Calculations on the band of the O-H stretch of weakly hydrogen-bonded OH bonded to Si (the lower in wavenumber of 2 such; 4 modes per cell) at the reacting site before the step O-H* + HfCp2Cl2 → O-Hf(C5H5)2Cl* + HCl on α-cristobalite SiO2(101) with 4.9 single silanols per nm² (1.6 nm² cell) with rev-vdW-DF2 yield a mean length of the stretching bonds of 0.981 Å.